First-principles data

Calculations on LaCuGe (I41md) with r²SCAN yield a size of the Cu NMR quadrupolar coupling CQ of 49.3 MHz, a maximum copper nuclear quadrupole resonance (NQR) frequency of 24.7 MHz, an electric field gradient (EFG) Vzz at germanium nuclei of -1.49 ×10²¹ V/m², an asymmetry parameter of the electric field gradient at Ge of 0.59, a size of the Ge NMR quadrupolar coupling CQ of 7.06 MHz and a maximum germanium nuclear quadrupole resonance (NQR) frequency of 1.14 MHz.

Calculations on TlIrP2S7 (C2) with HSE yield a calculated bandgap energy of 2.60 eV.

With r2SCAN+rVV10, we obtain for CaHfZnSb3 (P2_1/m) a DOS at EF with SOC of 0.25 per eV per atom.

With r²SCAN, we obtain for Ra2SmBiO6 (Fm-3m) (remark: 4f levels left out) a calculated bandgap energy of 2.66 eV.

Calculations on Sr(N3)Br (P21/m) with HSE yield a calculated bandgap energy of 5.20 eV.

With r²SCAN, we obtain for Ag2CdSiSe2S2 (C2) a VBM-referenced center of mass of the occupied Se 4p partial DOS of -2.79 eV, an occupation n_3p per S atom of 4.9 and a VBM-referenced center of mass of the occupied S 3p partial DOS of -3.37 eV.

With r²SCAN, we obtain for CaLa3Ga2 (Pmc21) a mean net atomic charge of Ca from Bader analysis of 1.18 e, a mean net atomic charge of La from Bader analysis of 0.93 e and a mean net atomic charge of Ga from Bader analysis of -1.98 e.

With r²SCAN, we obtain for HfZrMo4 (F-43m) an interband part of Im ε(ω) at a photon energy of 3 eV of 23 and an interband part of Im ε(ω) at a photon energy of 5 eV of 12.